When As at the Σ19 (116)[1-10] symmetric tilt grain boundary in bcc Mo (substituting on the most open Mo site, one solute atom per 0.61 nm²) is calculated with DFT-r2SCAN (remark: this method missed its lab check), the segregation energy ΔE_seg from a bulk Mo substitutional site (negative if bound) is -0.74 eV.